Relaxed structures from a DFT study of the solute Au on the (100) surface of Cu (Fm-3m); unreconstructed, with the step along [011], on the vicinal (9 -1 1) surface with terraces 11.4 Å wide, one Au per 7.6 Å of step

They can include metastable forms, forms that only their symmetry keeps from distorting, and reference structures, such as a clean host or a free molecule. Many lattices were held, and may come from another functional.

A slab (1 Au and 80 Cu atoms), relaxed in PBEsol with the first 39 atoms held:
81
Lattice="7.5721 0 0 3.786 11.4974 0 0 0 24.2" pbc="T T F"
Cu 1.262 2.078 5.507
Cu 3.786 2.078 5.507
Cu 6.31 2.078 5.507
Cu 3.786 4.571 5.898
Cu 6.31 4.571 5.898
Cu 8.834 4.571 5.898
Cu 3.786 7.065 6.29
Cu 6.31 7.065 6.29
Cu 8.834 7.065 6.29
Cu 3.786 9.558 6.682
Cu 6.31 9.558 6.682
Cu 8.834 9.558 6.682
Cu 2.524 0.554 7.074
Cu 5.048 0.554 7.074
Cu 7.572 0.554 7.074
Cu 2.524 3.048 7.466
Cu 5.048 3.048 7.466
Cu 7.572 3.048 7.466
Cu 2.524 5.541 7.857
Cu 5.048 5.541 7.857
Cu 7.572 5.541 7.857
Cu 5.048 8.034 8.249
Cu 7.572 8.034 8.249
Cu 10.096 8.034 8.249
Cu 5.048 10.528 8.641
Cu 7.572 10.528 8.641
Cu 10.096 10.528 8.641
Cu 1.262 1.524 9.033
Cu 3.786 1.524 9.033
Cu 6.31 1.524 9.033
Cu 3.786 4.017 9.425
Cu 6.31 4.017 9.425
Cu 8.834 4.017 9.425
Cu 3.786 6.511 9.816
Cu 6.31 6.511 9.816
Cu 8.834 6.511 9.816
Cu 3.786 9.004 10.208
Cu 6.31 9.004 10.208
Cu 8.834 9.004 10.208
Cu 0 0.001 10.605
Cu 2.524 0 10.604
Cu 5.048 0.001 10.605
Cu 2.524 2.483 11.004
Cu 5.049 2.482 11.003
Cu 7.572 2.482 11.003
Cu 2.524 4.977 11.386
Cu 5.046 4.977 11.384
Cu 7.575 4.977 11.384
Cu 2.524 7.48 11.778
Cu 5.048 7.479 11.776
Cu 7.572 7.479 11.776
Cu 5.047 9.977 12.176
Cu 7.573 9.977 12.176
Cu 10.096 9.983 12.18
Cu 1.262 0.942 12.589
Cu 3.786 0.942 12.589
Cu 6.31 0.949 12.591
Cu 1.257 3.441 12.96
Cu 3.791 3.441 12.96
Cu 6.31 3.45 12.958
Cu 6.31 5.946 13.332
Cu 3.79 5.956 13.339
Cu 8.83 5.956 13.339
Cu 6.31 8.444 13.72
Cu 3.786 8.456 13.722
Cu 8.834 8.456 13.722
Cu 6.31 10.947 14.185
Cu 3.791 10.979 14.195
Cu 8.829 10.979 14.195
Cu 2.524 1.879 14.509
Cu 5.054 1.952 14.501
Cu 7.566 1.952 14.501
Cu 5.093 4.434 14.883
Cu 7.527 4.434 14.883
Au 2.524 4.399 15.084
Cu 5.053 6.915 15.243
Cu 7.567 6.915 15.243
Cu 2.524 6.975 15.273
Cu 5.045 9.363 15.597
Cu 7.575 9.363 15.597
Cu 10.096 9.403 15.592

A slab (1 Au and 80 Cu atoms), relaxed in PBEsol with the first 39 atoms held:
81
Lattice="7.5721 0 0 3.786 11.4974 0 0 0 24.2" pbc="T T F"
Cu 1.262 2.078 5.507
Cu 3.786 2.078 5.507
Cu 6.31 2.078 5.507
Cu 3.786 4.571 5.898
Cu 6.31 4.571 5.898
Cu 8.834 4.571 5.898
Cu 3.786 7.065 6.29
Cu 6.31 7.065 6.29
Cu 8.834 7.065 6.29
Cu 3.786 9.558 6.682
Cu 6.31 9.558 6.682
Cu 8.834 9.558 6.682
Cu 2.524 0.554 7.074
Cu 5.048 0.554 7.074
Cu 7.572 0.554 7.074
Cu 2.524 3.048 7.466
Cu 5.048 3.048 7.466
Cu 7.572 3.048 7.466
Cu 2.524 5.541 7.857
Cu 5.048 5.541 7.857
Cu 7.572 5.541 7.857
Cu 5.048 8.034 8.249
Cu 7.572 8.034 8.249
Cu 10.096 8.034 8.249
Cu 5.048 10.528 8.641
Cu 7.572 10.528 8.641
Cu 10.096 10.528 8.641
Cu 1.262 1.524 9.033
Cu 3.786 1.524 9.033
Cu 6.31 1.524 9.033
Cu 3.786 4.017 9.425
Cu 6.31 4.017 9.425
Cu 8.834 4.017 9.425
Cu 3.786 6.511 9.816
Cu 6.31 6.511 9.816
Cu 8.834 6.511 9.816
Cu 3.786 9.004 10.208
Cu 6.31 9.004 10.208
Cu 8.834 9.004 10.208
Cu 2.525 0 10.608
Cu 5.048 0.004 10.61
Cu 7.571 0 10.608
Cu 2.522 2.486 10.999
Cu 5.048 2.491 11
Cu 7.574 2.486 10.999
Cu 2.522 4.984 11.378
Cu 5.048 4.989 11.376
Cu 7.574 4.984 11.378
Cu 2.521 7.485 11.778
Cu 5.048 7.485 11.774
Cu 7.575 7.485 11.778
Cu 5.048 9.975 12.182
Cu 7.57 9.98 12.183
Cu 10.098 9.98 12.183
Cu 1.262 0.941 12.591
Cu 3.778 0.976 12.584
Cu 6.318 0.976 12.584
Cu 3.784 3.475 12.948
Cu 6.313 3.475 12.948
Cu 1.262 3.443 12.955
Cu 8.834 5.931 13.334
Cu 3.785 5.957 13.33
Cu 6.311 5.957 13.33
Cu 3.786 8.439 13.726
Cu 6.31 8.439 13.726
Cu 8.834 8.418 13.743
Cu 3.826 10.953 14.211
Cu 6.27 10.953 14.211
Au 8.834 11.057 14.403
Cu 2.523 1.945 14.495
Cu 7.573 1.945 14.495
Cu 5.048 2.082 14.525
Cu 2.526 4.41 14.859
Cu 7.57 4.41 14.859
Cu 5.048 4.491 14.867
Cu 2.527 6.859 15.251
Cu 5.048 6.928 15.257
Cu 7.569 6.859 15.251
Cu 5.048 9.345 15.623
Cu 7.531 9.264 15.661
Cu 10.137 9.264 15.661

A slab (1 Au and 80 Cu atoms), relaxed in PBEsol with the first 39 atoms held:
81
Lattice="7.5721 0 0 3.786 11.4974 0 0 0 24.2" pbc="T T F"
Cu 1.262 2.078 5.507
Cu 3.786 2.078 5.507
Cu 6.31 2.078 5.507
Cu 3.786 4.571 5.898
Cu 6.31 4.571 5.898
Cu 8.834 4.571 5.898
Cu 3.786 7.065 6.29
Cu 6.31 7.065 6.29
Cu 8.834 7.065 6.29
Cu 3.786 9.558 6.682
Cu 6.31 9.558 6.682
Cu 8.834 9.558 6.682
Cu 2.524 0.554 7.074
Cu 5.048 0.554 7.074
Cu 7.572 0.554 7.074
Cu 2.524 3.048 7.466
Cu 5.048 3.048 7.466
Cu 7.572 3.048 7.466
Cu 2.524 5.541 7.857
Cu 5.048 5.541 7.857
Cu 7.572 5.541 7.857
Cu 5.048 8.034 8.249
Cu 7.572 8.034 8.249
Cu 10.096 8.034 8.249
Cu 5.048 10.528 8.641
Cu 7.572 10.528 8.641
Cu 10.096 10.528 8.641
Cu 1.262 1.524 9.033
Cu 3.786 1.524 9.033
Cu 6.31 1.524 9.033
Cu 3.786 4.017 9.425
Cu 6.31 4.017 9.425
Cu 8.834 4.017 9.425
Cu 3.786 6.511 9.816
Cu 6.31 6.511 9.816
Cu 8.834 6.511 9.816
Cu 3.786 9.004 10.208
Cu 6.31 9.004 10.208
Cu 8.834 9.004 10.208
Cu 0 0.001 10.605
Cu 5.048 0.001 10.605
Cu 6.31 11.496 10.607
Cu 2.524 2.482 11.001
Cu 5.05 2.483 11.001
Cu 7.571 2.483 11.001
Cu 2.524 4.98 11.382
Cu 5.047 4.979 11.382
Cu 7.573 4.979 11.382
Cu 2.524 7.483 11.78
Cu 5.047 7.482 11.777
Cu 7.573 7.482 11.777
Cu 5.044 9.98 12.182
Cu 7.576 9.98 12.182
Cu 10.096 9.982 12.182
Cu 1.259 0.949 12.591
Cu 3.789 0.949 12.591
Cu 6.31 0.948 12.595
Cu 1.262 3.45 12.954
Cu 3.787 3.45 12.954
Cu 6.31 3.454 12.958
Cu 3.786 5.946 13.336
Cu 6.31 5.948 13.333
Cu 8.834 5.946 13.336
Cu 3.794 8.442 13.722
Cu 8.826 8.442 13.722
Cu 6.31 8.452 13.723
Cu 3.799 10.986 14.198
Cu 6.31 10.974 14.186
Cu 8.821 10.986 14.198
Cu 2.524 1.949 14.493
Cu 5.047 1.964 14.496
Cu 7.573 1.964 14.496
Cu 2.524 4.416 14.856
Cu 5.048 4.44 14.859
Cu 7.572 4.44 14.859
Cu 5.055 6.911 15.242
Cu 7.565 6.911 15.242
Cu 2.524 6.85 15.256
Cu 5.086 9.375 15.62
Cu 7.534 9.375 15.62
Au 10.096 9.37 15.805

A slab (1 Au and 81 Cu atoms), relaxed in PBEsol with the first 39 atoms held:
82
Lattice="7.5721 0 0 3.786 11.4974 0 0 0 24.2" pbc="T T F"
Cu 1.262 2.078 5.507
Cu 3.786 2.078 5.507
Cu 6.31 2.078 5.507
Cu 3.786 4.571 5.898
Cu 6.31 4.571 5.898
Cu 8.834 4.571 5.898
Cu 3.786 7.065 6.29
Cu 6.31 7.065 6.29
Cu 8.834 7.065 6.29
Cu 3.786 9.558 6.682
Cu 6.31 9.558 6.682
Cu 8.834 9.558 6.682
Cu 2.524 0.554 7.074
Cu 5.048 0.554 7.074
Cu 7.572 0.554 7.074
Cu 2.524 3.048 7.466
Cu 5.048 3.048 7.466
Cu 7.572 3.048 7.466
Cu 2.524 5.541 7.857
Cu 5.048 5.541 7.857
Cu 7.572 5.541 7.857
Cu 5.048 8.034 8.249
Cu 7.572 8.034 8.249
Cu 10.096 8.034 8.249
Cu 5.048 10.528 8.641
Cu 7.572 10.528 8.641
Cu 10.096 10.528 8.641
Cu 1.262 1.524 9.033
Cu 3.786 1.524 9.033
Cu 6.31 1.524 9.033
Cu 3.786 4.017 9.425
Cu 6.31 4.017 9.425
Cu 8.834 4.017 9.425
Cu 3.786 6.511 9.816
Cu 6.31 6.511 9.816
Cu 8.834 6.511 9.816
Cu 3.786 9.004 10.208
Cu 6.31 9.004 10.208
Cu 8.834 9.004 10.208
Cu 0.003 0.002 10.6
Cu 2.524 0.004 10.602
Cu 5.045 0.002 10.6
Cu 2.524 2.488 11.002
Cu 5.047 2.49 11.003
Cu 7.573 2.49 11.003
Cu 2.524 4.972 11.388
Cu 5.049 4.98 11.386
Cu 7.571 4.98 11.386
Cu 2.524 7.476 11.771
Cu 5.05 7.482 11.776
Cu 7.57 7.482 11.776
Cu 5.047 9.98 12.176
Cu 7.573 9.98 12.176
Cu 10.096 9.979 12.177
Cu 1.261 0.958 12.583
Cu 3.787 0.958 12.583
Cu 6.31 0.962 12.567
Cu 1.254 3.447 12.972
Cu 3.794 3.447 12.972
Cu 6.31 3.447 12.973
Cu 3.786 5.945 13.336
Cu 8.834 5.945 13.336
Cu 6.31 5.956 13.338
Cu 3.784 8.44 13.722
Cu 8.836 8.44 13.722
Cu 6.31 8.459 13.735
Cu 3.826 10.944 14.146
Cu 8.794 10.944 14.146
Cu 6.31 10.97 14.183
Cu 2.524 1.954 14.493
Cu 5.031 1.967 14.545
Cu 7.589 1.967 14.545
Cu 2.524 4.434 14.862
Cu 5.048 4.45 14.867
Cu 7.572 4.45 14.867
Cu 2.524 6.912 15.243
Cu 5.046 6.923 15.244
Cu 7.574 6.923 15.244
Cu 5.048 9.376 15.616
Cu 7.572 9.376 15.616
Cu 10.096 9.353 15.632
Au 6.31 0.376 16.123

A slab (1 Au and 81 Cu atoms), relaxed in PBEsol with the first 39 atoms held:
82
Lattice="7.5721 0 0 3.786 11.4974 0 0 0 24.2" pbc="T T F"
Cu 1.262 2.078 5.507
Cu 3.786 2.078 5.507
Cu 6.31 2.078 5.507
Cu 3.786 4.571 5.898
Cu 6.31 4.571 5.898
Cu 8.834 4.571 5.898
Cu 3.786 7.065 6.29
Cu 6.31 7.065 6.29
Cu 8.834 7.065 6.29
Cu 3.786 9.558 6.682
Cu 6.31 9.558 6.682
Cu 8.834 9.558 6.682
Cu 2.524 0.554 7.074
Cu 5.048 0.554 7.074
Cu 7.572 0.554 7.074
Cu 2.524 3.048 7.466
Cu 5.048 3.048 7.466
Cu 7.572 3.048 7.466
Cu 2.524 5.541 7.857
Cu 5.048 5.541 7.857
Cu 7.572 5.541 7.857
Cu 5.048 8.034 8.249
Cu 7.572 8.034 8.249
Cu 10.096 8.034 8.249
Cu 5.048 10.528 8.641
Cu 7.572 10.528 8.641
Cu 10.096 10.528 8.641
Cu 1.262 1.524 9.033
Cu 3.786 1.524 9.033
Cu 6.31 1.524 9.033
Cu 3.786 4.017 9.425
Cu 6.31 4.017 9.425
Cu 8.834 4.017 9.425
Cu 3.786 6.511 9.816
Cu 6.31 6.511 9.816
Cu 8.834 6.511 9.816
Cu 3.786 9.004 10.208
Cu 6.31 9.004 10.208
Cu 8.834 9.004 10.208
Cu -0.001 0 10.605
Cu 2.525 0 10.605
Cu 5.048 0.007 10.618
Cu 2.527 2.481 11.001
Cu 5.048 2.484 11.003
Cu 7.569 2.481 11.001
Cu 2.527 4.981 11.381
Cu 5.048 4.977 11.381
Cu 7.57 4.981 11.381
Cu 2.524 7.48 11.775
Cu 5.048 7.467 11.783
Cu 7.572 7.48 11.775
Cu 5.048 9.977 12.174
Cu 7.574 9.981 12.178
Cu 10.095 9.981 12.178
Cu 1.262 0.952 12.594
Cu 3.778 0.953 12.6
Cu 6.318 0.953 12.6
Cu 1.262 3.455 12.947
Cu 3.777 3.451 12.961
Cu 6.319 3.451 12.961
Cu 3.777 5.936 13.343
Cu 6.32 5.936 13.343
Cu 8.834 5.939 13.339
Cu 3.789 8.443 13.719
Cu 6.307 8.443 13.719
Cu 8.834 8.453 13.718
Cu 3.788 10.953 14.186
Cu 6.308 10.953 14.186
Cu 8.834 10.979 14.198
Cu 2.555 1.915 14.529
Cu 7.541 1.915 14.529
Cu 5.048 1.958 14.492
Cu 5.048 4.432 14.855
Cu 2.554 4.46 14.915
Cu 7.542 4.46 14.915
Cu 2.524 6.929 15.241
Cu 5.048 6.898 15.243
Cu 7.572 6.929 15.241
Cu 5.048 9.353 15.596
Cu 7.573 9.372 15.594
Cu 10.095 9.372 15.594
Au 1.262 2.921 16.454
